bare Mo(110) vs. amorphous Si3N4, NH2 and NH densities 4.3 and 4.3 nm⁻², initial uptake of MoCl5 after the inhibitor 1,3-dimethylimidazol-2-ylidene (100 Pa; a full layer wherever it stays), p_precursor = 10 Pa by transition-state theory on r2SCAN+rVV10 (no better than guessing on published processes) (remark: this method missed its lab check on sticking probabilities; first steps on ideal surfaces, not a film's selectivity; one patch of a glass that a learned potential made; the slab has a lower form; this approach missed its lab check on selectivity; uptake on Mo(110) may be too high; uptake on Si3N4 may be too high) -> log10(R_Mo(110)/R_Si3N4) for uptake at 250 °C 0.0, log10(R_Mo(110)/R_Si3N4) for uptake at 400 °C 0.1, log10(R_Mo(110)/R_Si3N4) for uptake at 550 °C 0.5